Calculated properties

Formula & Case & Method & Remark & Result \\
\hline
Mo at the metal/ceramic-type coincidence boundary joining Ir(111) to the Si-terminated (111) face of 3C-SiC & areal solute density 1/0.77 nm⁻², commensurate 4:3 surface cells, θ = 30°, ε(SiC) = 1.9%, 1.9% & r2SCAN & not checked against measurements; an idealized interface, with no sites tried inside the SiC; the conductor would break within itself first; includes a transfer of charge that parted faces wouldn't have & free-surface segregation energy from a substitutional site in bulk Ir (negative if bound) (solute on the SiC fracture surface) 2.62 eV \\
Mo at the Σ3 symmetric tilt boundary with (111) boundary plane and [11̄0] tilt axis in fcc Ir & one segregated atom for every 0.77 nm² of boundary & r2SCAN & not checked against measurements & free-surface segregation energy from a substitutional site in bulk Ir (negative if bound) (solute at its most stable site on either fracture surface) -0.34 eV \\